We ran r2SCAN+rVV10, harmonic on AgCo2Se4 in C2/m and found that its lowest optical phonon at Γ (negative if imaginary) by r2SCAN is 37 cm⁻¹, its highest phonon at Γ without the LO shift by r2SCAN is 295 cm⁻¹, its lowest phonon among the waves that double the cell (negative if imaginary) by r2SCAN is 21 cm⁻¹, its most imaginary phonon (negative, or 0 if there is none) by r2SCAN is 0 cm⁻¹, its top of the phonon spectrum by r2SCAN is 303 cm⁻¹ and its mean phonon frequency by r2SCAN is 179 cm⁻¹.
When Fe1 O2 in No. 136 is calculated with r2SCAN, the largest atomic moment is 2.93 μB, the magnetisation is 0.00 T and the lead of parallel spins over the best other order is -198 meV per magnetic atom.
When Al2 O4 Pb1 (P21) is measured, the density is 5640 kg/m³. When Al2 O4 Pb1 in No. 38 is calculated with r2SCAN, the density is 5.71 g/cm³ and the cohesive energy is 5.71 eV/atom.
We ran r2SCAN on Al1 Ba1 O6 Sr1 Ta1 in No. 194 and found that its computed least direct gap is 2.91 eV.
When the (11-22) surface of Mn2HfO6 in P-31m is calculated with r2SCAN, the surface energy is 1.55 J/m².
When Al2 Bi1 La1 O6 in No. 26 is calculated with HSE06 (on a learned potential's structures, which DFT didn't relax again where its forces were small, with any size correction from that potential's own relaxations, and in HSE06's lattice), the migration barrier for interstitial Cu along the easiest path, by HSE06 is 1.72 eV.
We ran r2SCAN+rVV10 on Cu2 N1 S4 in No. 10 and found that its density is 3.62 g/cm³, its energy above competing phases is 65 meV/atom, its cohesive energy is 3.75 eV/atom and its states at Fermi level is 0.32 per eV per atom.
As measured, SnS (Pnma) has a density of 5.22 g/cm³ (orthorhombic, 298 K) and a cohesive energy of 682 kJ/mol, or 3.53 eV per atom (heats of formation). When alpha-SnS in Pnma is calculated with r2SCAN+rVV10, the density is 5.05 g/cm³ and the cohesive energy is 3.76 eV/atom.
We ran r2SCAN+rVV10 on Al12 Ca1 O27 Si4 in No. 147 and found that its bulk modulus is 228 GPa.
We ran r2SCAN+rVV10 on a (101) slab of Cu1 In1 S1 Te1 in No. 24 and found that its surface energy is 0.48 J/m².
When a (100) slab of Al3 La1 Te6 in No. 97 is calculated with r2SCAN, the ionization potential is 5.43 eV.
We ran r2SCAN on a (001) slab of Nb1 Tc1 Ti1 in No. 107 and found that its surface energy is 2.32 J/m².
We ran r2SCAN+rVV10 on La2 S1 Se2 in No. 62 and found that its volume is 27.1 Å³ per atom.
When the (42-1) surface of Ni11CuB12 in Cm (no spin) is calculated with r2SCAN, the surface energy is 1.59 J/m².
We ran r2SCAN on As1 Cs1 Se2 in No. 14 and found that its bulk modulus is 13 GPa.
We ran r2SCAN+rVV10 on the (001) surface of KLaIn2Pb2 in I4/mmm and found that its work function is 2.05 eV.